Simulation summary

amorphous SiO2 with 4.1 OH per 100 Å² of surface, reaction [C4H12NSi]* + Mo(MeCp)(CO)2(NO) → [C4H12NSi]Mo(MeCp)(CO)(NO)* + CO (Mo(MeCp)(CO)2(NO) = dicarbonyl(methylcyclopentadienyl)(nitrosyl)molybdenum) at a full inhibitor layer of bis(dimethylamino)dimethylsilane (bound by SiMe2(NMe2)2 + H* → SiC4H12N* + C2H7N; 2.1 per nm²), less one molecule per cell,, surface cell area 1.45 nm²
functional: r²SCAN+rVV10
remark: an unconfirmed saddle; one patch of a glass that a learned potential made; the reference layer relaxed to a lower form; the slab has a lower form
reacting Mo–N bond distance at the saddle point: 2.38 Å
reacting Mo–C bond distance at the saddle point: 2.37 Å

TiN(100) (clean surface), SiH3(NSi2H6) adsorbed on a full inhibitor layer of aniline (bound by aniline → C6H6N* + ½ H2; 4.5 per nm²), less one molecule per cell,, cell footprint 1.78 nm², gas pressure set to 10 Pa
functional: transition-state theory on rev-vdW-DF2//r²SCAN+rVV10
remark: not checked against measurements; with estimated vibrations
log10 of the equilibrium fractional coverage of the molecular (non-dissociated) precursor state at 250 °C, ignoring its reactions: -5.8

amorphous HfO2 with 6.7 OH per 100 Å² of surface, reaction Ru(acac)3 → Ru(acac)2* + acac* (Ru(acac)3 = tris(acetylacetonato)ruthenium), cell footprint 2.39 nm², gas pressure set to 10 Pa
functional: transition-state theory on r²SCAN+rVV10
remark: this method missed its lab check on sticking probabilities; a higher saddle may lie on the way; a lower path may exist; one patch of a glass that a learned potential made; the product can fall back, so it assumes a further step that takes 1 s; the saddle covers only part of the step; with estimated vibrations
log10(net TOF / s⁻¹) at 150 °C, without competing reactions: -8.1
log10(net TOF / s⁻¹) at 250 °C, without competing reactions: -8.8
log10(net TOF / s⁻¹) at 350 °C, without competing reactions: -10.2
log10(net TOF / s⁻¹) at 450 °C, without competing reactions: -11.2

clean (110) surface of tungsten, tricarbonyl(trimethylenemethane)ruthenium adsorbed on a full inhibitor layer of butanethiol (bound by BuSH → C4H9S* + ½ H2; 6.1 per nm²), less one molecule per cell,, surface cell area 1.48 nm²
functional: transition-state theory on r²SCAN+rVV10
remark: not checked against measurements; the reference layer relaxed to a lower form; with estimated vibrations
activation energy for molecular desorption from the Arrhenius equation at 250 °C: 0.47 eV
log10 of the frequency factor for molecular desorption in s⁻¹ at 250 °C: 17.6
log10(k_des/s⁻¹) for molecular desorption at 150 °C: 11.9
log10(k_des/s⁻¹) for molecular desorption at 250 °C: 13.0